Simulation summary

crystal & symmetry & system & theory & remark & surface energy per unit area [J/m²] & experimental value \\
\hline
ordered InSb$_{0.5}$As$_{0.5}$ & P$\bar{4}$m2, #115 & (100)-oriented surface, 6.8 Å thick film & SevenNet-l3i5 (machine-learned potential) & - & 0.4 & - \\
InGaNSb & R3m & (11-20) surface, 3.9 Å film & PET-OMat-S (machine-learned potential) & - & 0.2 & - \\
TiNbSi4 & F222 & (110) surface, 6.3 Å film & PBE & - & 2.4 & - \\
Ni3Sn3Bi & Cm & (010) surface, 8.2 Å film & MACE-MPA-0 (machine-learned potential) & - & 0.9 & - \\
intermetallic Pt$_{2}$AgZn & P4/mmm, #123 & (110)-oriented surface, 4.0 Å thick film & PET-MAD-S 1.6 (machine-learned potential) & - & 1.6 & - \\
hafnium molybdenum nitride HfMoN$_{2}$ & P$\bar{6}$m2, #187 & (11$\bar{2}$0)-oriented surface, 5.9 Å thick film & PBEsol & - & 1.9 & - \\
Mn & Fm-3m & (110) surface, 16.1 Å film & PET-OMat-S (machine-learned potential) & - & 2.8 & - \\
CrB-type ZrNi & - & (001)-oriented surface, 8.1 Å thick film & MACE-MPA-0 (machine-learned potential) & - & 1.7 & - \\
HfSn2 & P6222 & (0001) surface, 12.6 Å film & PBEsol & - & 1.4 & - \\
Li$_{4}$NH & I4$_{1}$/a, #88 & (001)-oriented surface, 9.8 Å thick film & CHGNet 0.3.0 (machine-learned potential) & - & 0.5 & - \\
FeSbS & P21/c & (010) surface, 8.8 Å film & LDA & doubtful: it includes the strain energy of another functional's geometry & 1.5 & - \\
TaMo & Pm-3m & (110) surface, 9.0 Å film & PBEsol & - & 2.9 & - \\
Ti & Fm-3m & (111) surface, 19.0 Å film & PBE & - & 1.8 & Ti (P63/mmc): mean surface energy 1.7 J/m² \\
intermetallic Ag$_{3}$Al$_{4}$ & R3m, #160 & (11$\bar{2}$0)-oriented surface, 7.3 Å thick film & PBE & doubtful: it includes the strain energy of another functional's geometry & 1.0 & - \\
rutile (TiO$_{2}$) & - & (100)-oriented surface, 9.2 Å thick film & MACE-MPA-0 (machine-learned potential) & - & 0.6 & TiO2 (rutile, P42/mnm): mean surface energy 2.2 J/m² (anhydrous surface) \\
titanium molybdenum silicide TiMoSi$_{4}$ & F222, #22 & (110)-oriented surface, 8.2 Å thick film & rVV10 & doubtful: it includes the strain energy of another functional's geometry & 2.4 & - \\